## fluorine-passivated wurtzite ZnO(10-10) with 11.9 fluorine atoms per nm², reaction Zn(acac)* + F* + Sn(acac)2(g) → Zn(acac)2* + SnF(acac)(g) at a top Zn atom (originally bonded to 4 F and 1 O), 1.34 nm² supercell
HSE06-D3(BJ)//r2SCAN+rVV10 results
remark: not checked against measurements; crowded by its periodic images; the surface is metastable, as it has a lower form
reaction energy ΔE for taking up the ligand: -0.75 eV

## InGaZnO4 quenched into the amorphous state at 270 K ps⁻¹, Zn atom (neighbours O at 1.91 and 1.96 Å; H at 1.55 Å; nearest metal Zn at 3.03 Å; 1.55 Å from the defect) at interstitial H (charge -1; as H on metal; nearest metals Zn at 1.6 Å, Ga at 2.4 Å, Ga at 2.6 Å, Zn at 3.3 Å and Zn at 3.4 Å)
r²SCAN results
remark: such values missed their lab check; a learned potential made the glass; usually not the lowest form at this charge; includes a lasting rearrangement of the glass
⁶⁷Zn C_Q: 48.6 MHz
quadrupole asymmetry parameter η: 0.67

## the gas-phase reaction Al(NHMe)3 → AlH(NHMe)2 + HN=CH2
ωB97M(2)//PBE0-D3(BJ) results
remark: not checked against measurements
one-step enthalpy of the transition state relative to the reactants at 298 K: 193.2 kJ/mol

## one Mn atom on free-standing pristine graphene, at 4% biaxial tension
r2SCAN+rVV10 results
remark: this method missed its lab check; may not be converged
binding energy at the most stable site, relative to the free atom (positive = bound): 0.74 eV
transition-state energy for penetration relative to the free atom: 4.89 eV
ΔE at the most stable site vs. bulk Mn: 2.72 eV
energy relative to bulk Mn at the transition state for passing through: 8.35 eV

## single Mg atom on free-standing graphene with a double vacancy in its 555-777 reconstruction
RPBE on r2SCAN+rVV10 geometries results
remark: not checked against measurements
energy barrier for passing through the monolayer from the landing site: 6.30 eV

## rutile SnO2 (P42/mnm), interstitial B, in the lowest form on its migration path
r²SCAN results
remark: not checked against measurements
lowest principal value of the force dipole tensor at defect charge q = +3, Fermi level at the top of the valence band (positive when it dilates the crystal): 3.5 eV
middle eigenvalue of the elastic dipole tensor, charge state +3, E_F at the valence band maximum (positive for lattice expansion): 3.5 eV
elastic dipole tensor, max. principal value (q = +3, E_F at VBM, > 0 for expansion): 9.8 eV

## a free-standing (112) film of 8 cation layers cut from tetragonal (P42/nmc) Hf0.5Zr0.5O2, indexed on a 3.6 × 3.6 × 5.2 Å cell, Hf and Zr in alternate planes, 2×1 cell, bare
one-shot HSE06 on r2SCAN+rVV10 orbitals and geometries results
remark: not checked against measurements; it may have no barrier to the lower form; only metastable; the k-mesh can miss a band edge
EA (bulk band edge, mean of both faces): 1.85 eV

## amorphous 1:3:6 indium-gallium-zinc oxide, O atom (neighbours Ga at 1.90 Å (which has 3 O), Zn at 2.00 Å (4 O), Zn at 2.04 Å (5 O), Zn at 2.04 Å (4 O); 2.76 Å from the defect) at an O vacancy (charge +1; the missing O was bonded to 1 Ga and 3 Zn; nearest metals Ga at 1.6 Å, Zn at 2.0 Å, Zn at 2.0 Å, Zn at 2.6 Å and Zn at 3.5 Å)
r²SCAN results
remark: not checked against measurements; a learned potential made the glass; this form is never the stable one in HSE06
one-third of the trace of the ¹⁷O hyperfine tensor: -44.5 MHz
smallest-magnitude principal value of the ¹⁷O hyperfine tensor: -35.0 MHz
intermediate-magnitude ¹⁷O A-tensor principal component: -35.2 MHz
principal ¹⁷O hyperfine coupling constant of largest magnitude: -63.3 MHz

## zinc-blende GeSi, gold substitutional on germanium, ordered structure, -1 charge state
HSE results
remark: rough, as its electronic state depends on the k-points; the force constants are rough
on-site spring constant k_min of gold in the most compliant direction: 8.1 eV/Å²
intermediate principal value of the onsite force-constant tensor Φ_ii of the gold atom: 12.3 eV/Å²
on-site spring constant k_max of gold in the direction of greatest stiffness: 12.5 eV/Å²

## α-cristobalite SiO2(101) with 4.9 single silanols per nm², etch step (*O)Si(OH)3 + H2O(g) → *OH + Si(OH)4(g) (H2O breaking the last Si-O back bond, with a neighbouring group of the surface as the proton's relay; once the site has reacted with 2 H2O), 1.63 nm² cell
r2SCAN+rVV10 results
lower bound on the magnitude of the TS imaginary frequency: 611 cm-1

## bare Cu(111), (cyclopentadienyl)tris(dimethylamido)hafnium adsorbed on a full inhibitor layer of CF3COOH (bound by CF3COOH → C2O2F3* + ½ H2; 6.1 per nm²), less one molecule per cell,, 1.48 nm² cell, gas at 10 Pa
transition-state theory on rev-vdW-DF2//r2SCAN+rVV10 results
remark: not checked against measurements; the adsorbed precursor is ionized, so this holds only at about one per cell; with estimated vibrations
log10 of the equilibrium fractional coverage by the intact molecule at 250 °C, ignoring reactions: -7.0

## Al at the Ir(111)/TiN(111) coincidence interface with Ti-terminated TiN, one solute per 1.02 nm² of interface, lattice-matched at 16:13 surface cells with a 13.9° twist, mismatch strain of 0.8% and 0.8% taken up by TiN
GGA-PBEsol results
remark: the same calculation in r2SCAN missed its lab check; an idealized interface, with no sites tried inside the TiN; the conductor would break within itself first
Rice-Wang change in cleavage work per impurity atom (negative when embrittling), impurity left on the Ir side of the cleaved interface: -0.56 eV

## an isolated pair of neutral Cl and Ga atoms, lowest electronic state found, spin-unrestricted
scalar-relativistic r2SCAN results
number of unpaired electrons (n_α − n_β) at r = 1.1 Å: 0.00
number of unpaired electrons (n_α − n_β) at r = 1.2 Å: 0.00
number of unpaired electrons (n_α − n_β) at r = 1.3 Å: 0.00
number of unpaired electrons (n_α − n_β) at r = 1.4 Å: 0.00
number of unpaired electrons (n_α − n_β) at r = 1.5 Å: 0.00
number of unpaired electrons (n_α − n_β) at r = 1.6 Å: 0.00

## [MoO2(C7H5O3)(OH)(H2O)] dissolved in water, distorted octahedral, singlet, ligand bound by 1 carboxyl O and 1 phenolic O, protonated at carboxyl O; ligand, in any protonation state: salicylate
B3LYP-D4/C-PCM with no outer waters results
O–H bond length for the most positively charged H: 0.977 Å
ZPE correction: 403.7 kJ/mol
coordination number of Mo: 6

## rutile GeO2, ruthenium substitutional on germanium, ground-state structure at each charge state q
DD-r2SCAN results
remark: not checked against measurements
acceptor ionization energy (0/−1): 3.55 eV
dε(0/-1)/dP, referenced to the VBM: 13 meV/GPa
pressure coefficient of the energy separation from the (0/-1) level up to the CBM: 39 meV/GPa

## amorphous 5:1:3 indium-gallium-zinc oxide, 11 non-hydroxyl O atoms (those within 4 Å of the defect) at interstitial H (charge +1; as a hydroxyl; nearest metals In at 2.3 Å, In at 2.5 Å, In at 2.6 Å, Ga at 2.6 Å and In at 3.2 Å)
r²SCAN results
remark: not checked against measurements; a learned potential made the glass; without the cell's charged background, about 0.2 eV higher per unit of positive charge
mean O 1s ΔBE (initial state, same atoms, defective minus defect-free): 0.15 eV

## Ag (Fm-3m), substitutional niobium
PBEsol + defect scattering theory results
remark: it's magnetic in only some functionals
residual resistivity per atomic percent in the dilute limit: 18.6 μΩ cm per at.%

## gas-phase reaction [Sn(NEt2)2]2 → 2 Sn(NEt2)2
a collision-limit estimate on ωB97M(2)//PBE0-D3(BJ) results
remark: not checked against measurements
upper bound on log10(k∞/s⁻¹) at 200 °C: 6.6
upper bound on log10(k∞/s⁻¹) at 300 °C: 9.0
upper bound on log10(k∞/s⁻¹) at 400 °C: 10.7

## cubic CdS (F-43m), zinc interstitial
DD-RSH-CAM + a hydrogenic model with r2SCAN's band mass results
remark: a lower state may be missing; this method missed its lab check
(+2/+1) defect level above the top of the valence band: 2.57 eV
(+2/+1) defect level below the bottom of the conduction band: 0.11 eV
(+1/0) defect level above the top of the valence band: 2.65 eV
donor ionization energy (+1/0): 0.03 eV

## slab model of the monoclinic HfO2 (001) surface (P21/c, free-standing, 8 cation layers), before adsorption
r2SCAN+rVV10 results
remark: not checked against measurements
separation of cation layers 1 and 2 (layer 1 outermost, mean of the two faces): 2.627 Å
separation of cation layers 2 and 3 (layer 1 outermost, mean of the two faces): 2.616 Å
separation of cation layers 3 and 4 (layer 1 outermost, mean of the two faces): 2.604 Å
separation of cation layers 4 and 5 (layer 1 outermost, mean of the two faces): 2.600 Å

## SrTiO3-based perovskite alloy with 1 La on the Sr sublattice and 1 Ga on the Ti sublattice per 8 formula units, single quasirandom supercell with P1 symmetry at zero stress
HSE06 on r2SCAN+rVV10 geometries results
remark: not checked against measurements; its symmetry isn't settled
computed band gap: 3.54 eV

## a-Ta2O5 with a surface OH coverage of 4.7 per nm², reaction O-[C4H12NSi]* + Ru(EtCp)2 → O-Ru(EtCp)* + [C4H12NSi]EtCp (Ru(EtCp)2 = bis(ethylcyclopentadienyl)ruthenium) at a full inhibitor layer of bis(dimethylamino)dimethylsilane (bound by SiMe2(NMe2)2 + H* → SiC4H12N* + C2H7N; 3.1 per nm²), less one molecule per cell,, 1.27 nm² supercell, gas pressure 10 Pa
transition-state theory on ωB97M-V//r2SCAN+rVV10 results
remark: not checked against measurements; from a constrained structure, not a true saddle; one patch of a glass that a learned potential made; the slab has a lower form; with estimated vibrations
lg(k/s⁻¹) for the reaction starting from the adsorbed state, 250 °C: -37.5

## silicon vacancy close to the Si(001)/Si4O5N2 interface, 8.9 Å on the Si side of interface 2, site bonded to 4 Si atoms
TASK results
remark: one site in one model; a nearby site is lower; a lower state of another sort isn't counted; the defect moves or rebonds away from this site; a broken-symmetry spin state; the same calculation in HSE06 missed its lab check
U_eff (q = -1): 0.28 eV

## hydrogenated amorphous silicon carbonitride (a-SiCN:H, 21 at.% H, Si46N32C26H28 cell), reaction Si-N + NH3 → Si-NH2 + H-N of one molecule with one Si-N bond, one typical 1.86 Å Si–N bond, bonded neighbours: 2 N and 2 C for the target Si, 3 Si for the outgoing N, whose back-bonds lie at 117° and 128° to the bond
r2SCAN+rVV10 results
remark: this method missed its lab check on reaction energies; the glass is a bond-switching model; other bonds change too; this glass's gap and easiest reactions may be those of defects; counted from a lower form of the glass
ΔG_r (T = 25 °C, p_i = 1 bar for every gas): 1.78 eV
ΔG_r (T = 400 °C, p_i = 1 bar for every gas): 2.46 eV
ΔG_r (T = 900 °C, p_i = 1 bar for every gas): 3.34 eV

## P substituting for Al at the coincidence interface of Al-terminated θ-CuAl2(001) with two sheets of graphene, one solute atom per 1.08 nm², matched at 3:20 surface cells, rotated by 15°, graphene strained by 3.5% and -0.4%
r2SCAN+rVV10 results
remark: not checked against measurements; an idealized interface, with no sites tried inside the graphene
min E_seg vs. substitutional solute in bulk CuAl2 (E_seg < 0: segregation favored): -0.70 eV

## amorphous Ga-Zn oxide (Ga:Zn = 2:1), O atom (bonded to 2 Ga and 1 Zn; 2.46 Å from the defect) at interstitial H (charge -1; as H on metal; nearest metals Ga at 1.7 Å, Ga at 1.8 Å, Ga at 3.2 Å, Ga at 3.3 Å and Ga at 3.6 Å)
HSE06 on r2SCAN geometries results
remark: such values missed their lab check; a learned potential made the glass; usually not the lowest form at this charge; includes a lasting rearrangement of the glass
¹⁷O C_Q: 4.99 MHz

## AlH3F on the (111) surface of rhodium
r2SCAN+rVV10//rev-vdW-DF2 results
remark: the same calculation in rev-vdW-DF2 missed its lab check; the slab's lower magnetic state isn't used
ΔE_f (vs. Al(s), HF(g), H2(g)): -5.04 eV

## dissociation of adsorbed SiH3N(CH3)2 into adsorbed N(CH3)2 and SiH3 on Si-terminated ZrSi2(021) (lattice parameters c < a < b)
harmonic transition-state theory on rev-vdW-DF2 results
remark: this method missed its lab check on barriers; the path may rise further; only an estimate, as no saddle converged
base-10 logarithm of the forward reaction rate constant in s⁻¹ at 200 °C: 10.2
base-10 logarithm of the forward reaction rate constant in s⁻¹ at 300 °C: 10.7
base-10 logarithm of the forward reaction rate constant in s⁻¹ at 400 °C: 11.0
log10 of the reverse rate coefficient in s⁻¹ per surface site at 300 °C, for unit coverages of the reacting species: 0.3
log10 of the reaction probability per incident gas molecule at 300 °C: 0.0

## Si–Si bond cleavage by aqueous HF2⁻ at the (100)-like SiH2-Si edge site of the H-terminated Si10 cage cluster, 3 additional explicit H₂O, etchant at 1 mol L⁻¹, associative reaction path
ωB97M-V/SMD//B3LYP-D4 results
remark: this method missed its lab check; rough, as its top isn't a saddle; B3LYP-D4 and ωB97M-V disagree, so the saddle may be misplaced
gas-phase electronic energy component of the Gibbs free energy of activation at 25 °C: -45.4 kJ/mol
implicit-solvent correction to the activation free energy at 25 °C: 84.0 kJ/mol
zero-point energy contribution to the Gibbs free energy of activation at 25 °C: 4.4 kJ/mol
ΔH‡_thermal (25 °C, excl. ZPE): 3.6 kJ/mol
−TΔS‡ at 25 °C: 45.6 kJ/mol

## single K atom on free-standing ML 1H-WSe2 with a pair of nearest-neighbour vacant Se columns
rev-vdW-DF2 on r2SCAN+rVV10 geometries results
remark: not checked against measurements
energy barrier for passing through the monolayer from the landing site: 2.38 eV

## gas-phase DEA process e⁻ + Sn(SiH3) → Sn + SiH3⁻
PBE0-D3(BJ)//ωB97X-D3(BJ) results
remark: not checked against measurements; an atom's spin-orbit lowering may be too small
thermochemical threshold at 0 K: 0.85 eV

## cleavage of the Y–O bond of the yttrium silicate cluster model Y(OH)2(H2O)-OSi(OH)3 by HF2⁻ in water, 3 additional explicit water molecules, 1 M etchant, pathway in which the metal first binds the incoming group
r2SCAN-D4/SMD//B3LYP-D4 results
remark: this method missed its lab check; includes the metal's uptake of water; the metal may hold too few waters; forms with a further bridge, which can be much lower, were left out
ΔG(separated reactants → Int3, 25 °C) with the bond unbroken and a new metal-bound group other than H₂O: -99.4 kJ/mol
ΔG‡ of TS4 (Y–O bond scission) measured from the separated reactants at 25 °C: -75.3 kJ/mol
G(product complex) − G(separated reactants) at 25 °C: -81.9 kJ/mol